Computed values

orthorhombic Pb1 Rb2 Te2 (Ibam, No. 72), (001) plane strained biaxially by -0.75%
functional: ωB97X
calculated Eg^dir: 5.523 eV

tetragonal Au4 In1 (I4/m, No. 87)
functional: HISS+SOC
V/N: 17.9 Å^3/atom

orthorhombic N6 Ta1 Ti1 Zr4 (Amm2, No. 38), biaxially strained by +2% in the (100) plane, cell otherwise fixed
functional: r²SCAN
average DOS within approximately ±0.4 eV of the Fermi level: 0.328 states/eV per atom
strain energy: 17.78 meV/atom
avg. in-plane stress (+ = tension): 12.32 GPa

C2Cl4N3P (Cmcm), -0.5% biaxial strain in the (001) plane
functional: rVV10
V/N: 18.8 Å^3/atom

trigonal Al1 Fe1 H6 Na1 (P312, No. 149), (0001) plane strained biaxially by -1.5%
functional: HSE06
CBM effective mass: 1.09 m_e

monoclinic C₁₄H₁₈Au₂Cl₄N₂ (C2/m, No. 12)
functional: rVV10
hole effective mass (harmonic mean over directions): 1.259 m_e

Fe2PtAgNi4 (P4/mmm)
functional: MACE-MPA-0 (machine-learned potential)
formation energy per atom: 0.03 eV atom⁻¹

orthorhombic Al1 Au3 Ni1 Pd3 (C222, No. 21)
functional: r²SCAN
V/N: 15.2 Å^3/atom

cubic Fe1 Ga1 Mn6 O2 (Fm3̄m, No. 225)
functional: vdW-DF-cx
magnetic moment per atom: 1.87 μB/atom

monoclinic C1 La1 Re2 Si2 Y1 (Cm, No. 8), at the lattice parameters of LaYFe₂CSi₂
functional: r²SCAN
calculated band gap Eg: 0.00 eV

AlGa4NP4 (P1), -2.4% biaxial strain in the (001) plane, other dimensions held
functional: HSE06
mean nearest-neighbour (NN) spacing: 2.120 Å
minimum distance from P to its nearest neighbors: 2.298 Å
distance from phosphorus to the furthest atom in its first coordination sphere: 2.341 Å

orthorhombic Ga6 Mn1 Ni5 (Immm, No. 71), (001) plane strained biaxially by +1%
functional: PBEsol
remark: not the ground state
V/N: 12.1 Å^3/atom